First-principles data

Formula; Symmetry; Method; Remark; Result
CdAlSbS; R3m; HSE06; -; "calculated direct band gap 1.020 eV; direction-averaged hole mass mh (harmonic mean) 0.231 m0"
BaCoNiP2; I-4m2, tetragonal; MACE-MPA-0 (machine-learned potential); without LO-TO splitting; maximum zone-center phonon frequency (no LO-TO splitting) 321 1/cm